Computed values

Compound & Symmetry & System & Theory & Remark & Result \\
\hline
tetragonal PtGaAgZn & P4mm & - & r2SCAN & doubtful & ⟨v$_{F}$⟩ 9.227 10⁵ m/s \\
tetragonal Pd$_{2}$CuIn & P4/mmm & on the lattice of Ag2CuIn & r2SCAN & doubtful & ⟨v$_{F}$⟩ 4.843 10⁵ m/s \\
L12 Pt$_{3}$Pd & - & on the lattice of Pt3Ag & optB86b-vdW & doubtful & ⟨v$_{F}$⟩ 2.732 10⁵ m/s \\
B2 MnPd & - & +1.2% biaxial strain in the (001) plane & r2SCAN & not the ground state; doubtful & ⟨v$_{F}$⟩ 6.434 10⁵ m/s; strain energy -6.762 meV/atom \\